* the reaction Ru(Me-amd)2(CO)2(g) + 3/2 SiH4(g) → Ru(s) + 3/2 SiH3N(C(CH3)(NCH3))(CH3)(g) + 1/2 C2H6(g) + CH2NH(g) + 2 CO(g), Me-amd: N,N'-dimethylacetamidinate: RPBE//rev-vdW-DF2 (remark: this method missed its lab check, putting depositions too far uphill) electronic reaction energy 0.97 eV, reaction free energy with each gas at 1 bar (200 °C) -0.97 eV, reaction free energy with each gas at 1 bar (300 °C) -1.37 eV, reaction free energy with each gas at 1 bar (400 °C) -1.75 eV
* the reaction MoOCl4(g) + Si2Cl6(g) + 6 H2(g) → MoSi2(s) + 10 HCl(g) + H2O(g): optB88-vdW//rev-vdW-DF2 (remark: this method missed its lab check, putting depositions too far uphill) electronic reaction energy 4.69 eV, reaction free energy with each gas at 1 bar (200 °C) 2.64 eV, reaction free energy with each gas at 1 bar (300 °C) 2.18 eV, reaction free energy with each gas at 1 bar (400 °C) 1.73 eV
* reaction TiCpCl3(g) + 17 AlH(CH3)2(g) → TiAl(s) + 13 Al(CH3)3(g) + 3 AlCl(g) + 7/2 H2(g): RPBE//rev-vdW-DF2 (remark: this method missed its lab check, putting depositions too far uphill) electronic reaction energy -5.39 eV, reaction free energy with each gas at 1 bar (200 °C) -4.75 eV, reaction free energy with each gas at 1 bar (300 °C) -4.82 eV, reaction free energy with each gas at 1 bar (400 °C) -4.86 eV
* the reaction Sc(Me-amd)Cp2(g) + SiH3CH3(g) → ScSi(s) + 5/2 CpH(g) + 3/2 HCN(g) + 9/4 H2(g) + 1/4 N2(g) + CH4(g), Me-amd: N,N'-dimethylacetamidinate: r2SCAN+rVV10//rev-vdW-DF2 (remark: this method missed its lab check, putting depositions too far uphill) electronic reaction energy 6.27 eV, reaction free energy with each gas at 1 bar (200 °C) 2.20 eV, reaction free energy with each gas at 1 bar (300 °C) 1.47 eV, reaction free energy with each gas at 1 bar (400 °C) 0.74 eV
* reaction W((CH3)3CN)2(N(CH3)2)2(g) + 12 O2(g) → W(s) + 12 CO2(g) + 15 H2(g) + 2 N2(g): rev-vdW-DF2 (remark: this method missed its lab check, putting depositions too far uphill) electronic reaction energy -41.14 eV, reaction free energy with each gas at 1 bar (200 °C) -52.99 eV, reaction free energy with each gas at 1 bar (300 °C) -54.90 eV, reaction free energy with each gas at 1 bar (400 °C) -56.84 eV
* reaction Pt(acac)2(g) + 3/4 CH3CH2OH(g) → Pt(s) + 7/4 Hacac(g) + 3/4 CH3CHO(g) + 3/8 C2H4(g) + 1/2 CO(g), Hacac: acetylacetone (enol), acac: acetylacetonate: rev-vdW-DF2 (remark: this method missed its lab check, putting depositions too far uphill) electronic reaction energy -0.06 eV, reaction free energy with each gas at 1 bar (200 °C) -1.63 eV, reaction free energy with each gas at 1 bar (300 °C) -1.92 eV, reaction free energy with each gas at 1 bar (400 °C) -2.20 eV
* reaction 21/2 [AlH(CH3)2]2(g) + 3 [CuI]3(g) → Cu9Al4(s) + 8 Al(CH3)3(g) + 9 Al(CH3)2I(g) + 21/2 H2(g): RPBE//rev-vdW-DF2 (remark: this method missed its lab check, putting depositions too far uphill) electronic reaction energy -3.35 eV, reaction free energy with each gas at 1 bar (200 °C) -13.40 eV, reaction free energy with each gas at 1 bar (300 °C) -15.33 eV, reaction free energy with each gas at 1 bar (400 °C) -17.27 eV
* the reaction Cu(hfac)(cod)(g) + 4 O2(g) + 5/3 NH3(g) → Cu(s) + cod(g) + 5 CO2(g) + 5/6 N2(g) + 6 HF(g), cod: 1,5-cyclooctadiene, hfac: hexafluoroacetylacetonate: r2SCAN+rVV10//rev-vdW-DF2 (remark: this method missed its lab check, putting depositions too far uphill) electronic reaction energy -17.11 eV, reaction free energy with each gas at 1 bar (200 °C) -21.60 eV, reaction free energy with each gas at 1 bar (300 °C) -22.48 eV, reaction free energy with each gas at 1 bar (400 °C) -23.36 eV
* reaction Ni(iPr-dad)2(g) + 4 H2(g) → Ni(s) + 2 CH3CHCH2(g) + 4 HCN(g) + 6 CH4(g), iPr-dad: 1,4-diisopropyl-1,4-diazabutadiene: rev-vdW-DF2 (remark: this method missed its lab check, putting depositions too far uphill) electronic reaction energy 2.76 eV, reaction free energy with each gas at 1 bar (200 °C) -3.42 eV, reaction free energy with each gas at 1 bar (300 °C) -4.66 eV, reaction free energy with each gas at 1 bar (400 °C) -5.88 eV
* the reaction Zr(N(CH3)2)4(g) + 3 Al(CH3)3(g) → ZrAl3(s) + 4 CH3NCH2(g) + 5/2 C2H6(g) + 4 CH4(g): RPBE//rev-vdW-DF2 (remark: this method missed its lab check, putting depositions too far uphill) electronic reaction energy -0.52 eV, reaction free energy with each gas at 1 bar (200 °C) -3.83 eV, reaction free energy with each gas at 1 bar (300 °C) -4.49 eV, reaction free energy with each gas at 1 bar (400 °C) -5.13 eV
* the reaction CoH(PF3)4(g) + 2 O2(g) → Co(s) + 4 POF3(g) + 1/2 H2(g): r2SCAN+rVV10//rev-vdW-DF2 (remark: this method missed its lab check, putting depositions too far uphill) electronic reaction energy -9.66 eV, reaction free energy with each gas at 1 bar (200 °C) -10.53 eV, reaction free energy with each gas at 1 bar (300 °C) -10.70 eV, reaction free energy with each gas at 1 bar (400 °C) -10.87 eV
* the reaction Co(tmeda)Cl2(g) + 3 Al(CH3)3(g) → CoAl(s) + 2 AlCl(g) + 13/2 C2H4(g) + 2 HCN(g) + 15/2 H2(g), tmeda: tetramethylethylenediamine: optB88-vdW//rev-vdW-DF2 (remark: this method missed its lab check, putting depositions too far uphill) electronic reaction energy 10.13 eV, reaction free energy with each gas at 1 bar (200 °C) -0.20 eV, reaction free energy with each gas at 1 bar (300 °C) -1.97 eV, reaction free energy with each gas at 1 bar (400 °C) -3.75 eV
* reaction 106/5 CuAl(s) + Cu(acac)2(g) → 37/15 Cu9Al4(s) + 4/3 Al2O3(s) + 13/6 Al4C3(s) + 7/2 CH4(g), acac: acetylacetonate: r2SCAN+rVV10//rev-vdW-DF2 (remark: this method missed its lab check, putting depositions too far uphill) electronic reaction energy -18.86 eV, reaction free energy with each gas at 1 bar (200 °C) -19.88 eV, reaction free energy with each gas at 1 bar (300 °C) -20.00 eV, reaction free energy with each gas at 1 bar (400 °C) -20.13 eV
* the reaction 5 Ti(CH3)2Cp2(g) + 6 Si2Cl6(g) + 20 H2(g) → Ti5Si3(s) + 9 SiCl4(g) + 30 C2H4(g): optB88-vdW//rev-vdW-DF2 (remark: this method missed its lab check, putting depositions too far uphill) electronic reaction energy 6.95 eV, reaction free energy with each gas at 1 bar (200 °C) 0.22 eV, reaction free energy with each gas at 1 bar (300 °C) -1.61 eV, reaction free energy with each gas at 1 bar (400 °C) -3.31 eV
* reaction Ni(Me-amd)2(g) + 3 Al(CH3)3(g) → NiAl(s) + 2 Al(Me-amd)(CH3)2(g) + 5 CH3(g), Me-amd: N,N'-dimethylacetamidinate: rev-vdW-DF2 (remark: this method missed its lab check, putting depositions too far uphill) electronic reaction energy 3.70 eV, reaction free energy with each gas at 1 bar (200 °C) 1.53 eV, reaction free energy with each gas at 1 bar (300 °C) 1.16 eV, reaction free energy with each gas at 1 bar (400 °C) 0.78 eV
* the reaction Ni(tmeda)Cl2(g) + 5 SiH2Cl2(g) → NiSi(s) + tmeda(g) + 4 SiHCl3(g) + 3 H2(g), tmeda: tetramethylethylenediamine: r2SCAN+rVV10//rev-vdW-DF2 (remark: this method missed its lab check, putting depositions too far uphill) electronic reaction energy -1.57 eV, reaction free energy with each gas at 1 bar (200 °C) -2.80 eV, reaction free energy with each gas at 1 bar (300 °C) -3.01 eV, reaction free energy with each gas at 1 bar (400 °C) -3.23 eV
* reaction Rh(cod)Cp(g) + 5/18 (CH3)3CNH2(g) → Rh(s) + cod(g) + 35/18 CH3CCH(g) + 5/18 HCN(g), cod: 1,5-cyclooctadiene: r2SCAN+rVV10//rev-vdW-DF2 (remark: this method missed its lab check, putting depositions too far uphill) electronic reaction energy 4.10 eV, reaction free energy with each gas at 1 bar (200 °C) 2.07 eV, reaction free energy with each gas at 1 bar (300 °C) 1.68 eV, reaction free energy with each gas at 1 bar (400 °C) 1.30 eV
* the reaction 5 TaF5(g) + 10.16 SiHCl3(g) + 11.97 H2(g) → Ta5Si3(s) + 60/17 SiF4(g) + 3.627 SiHF3(g) + 518/17 HCl(g): r2SCAN+rVV10//rev-vdW-DF2 (remark: this method missed its lab check, putting depositions too far uphill) electronic reaction energy 13.28 eV, reaction free energy with each gas at 1 bar (200 °C) 6.91 eV, reaction free energy with each gas at 1 bar (300 °C) 5.56 eV, reaction free energy with each gas at 1 bar (400 °C) 4.23 eV
* the reaction Mo(CH2CHCHCH2)3(g) + 5 NH3(g) → Mo(s) + 5 HCN(g) + 7 CH4(g): RPBE//rev-vdW-DF2 (remark: this method missed its lab check, putting depositions too far uphill) electronic reaction energy 0.12 eV, reaction free energy with each gas at 1 bar (200 °C) -5.10 eV, reaction free energy with each gas at 1 bar (300 °C) -6.05 eV, reaction free energy with each gas at 1 bar (400 °C) -6.98 eV
* the reaction Rh(acac)3(g) + SiHCl3(g) + 5/2 H2(g) → RhSi(s) + 3 CH3CCH(g) + 3 CH2CO(g) + 3 HCl(g) + 3 H2O(g), acac: acetylacetonate: optB88-vdW//rev-vdW-DF2 (remark: this method missed its lab check, putting depositions too far uphill) electronic reaction energy 10.39 eV, reaction free energy with each gas at 1 bar (200 °C) 3.63 eV, reaction free energy with each gas at 1 bar (300 °C) 2.33 eV, reaction free energy with each gas at 1 bar (400 °C) 1.04 eV
* reaction Cu(s) + CH3CH2I(g) → CuI(s) + 3/4 C(s) + 5/4 CH4(g): RPBE//rev-vdW-DF2 (remark: not checked against measurements) electronic reaction energy -0.77 eV, reaction free energy with each gas at 1 bar (200 °C) -0.87 eV, reaction free energy with each gas at 1 bar (300 °C) -0.88 eV, reaction free energy with each gas at 1 bar (400 °C) -0.89 eV